Crystal & Symmetry & Method & Vibrational free energy at 50 K [meV atom⁻¹] & Vibrational free energy at 100 K [meV atom⁻¹] & Vibrational free energy at 200 K [meV atom⁻¹] & Vibrational free energy at 298 K [meV atom⁻¹] & Vibrational free energy at 600 K [meV atom⁻¹] & Vibrational free energy at 1000 K [meV atom⁻¹] \\
\hline
Mg$_2$GeSe$_4$ & Pnma & r2SCAN & 31 & 27 & 7 & -23 & -159 & -399 \\